Calculated properties

CuPd<sub>2</sub>Sc<sub>3</sub> in P4/mmm by MACE-MPA-0 (machine-learned potential) (remark: without LO-TO splitting) → ω<sub>max</sub>(Γ) 185 cm^-1
AgHf<sub>4</sub>Rh in P4/mmm by r2SCAN+SOC → average volume per atom 19.5 A^3/atom
Sb<sub>2</sub>SiZn in Pna2<sub>1</sub> by DFT (r2SCAN) → lowest zone-center optical phonon frequency (negative if imaginary) 44.85 cm^-1
Br<sub>2</sub>Cl<sub>6</sub>I<sub>3</sub>Sb in P-1, under 3 GPa pressure by HSE06+D3(BJ) → average volume per atom 27.0 A^3/atom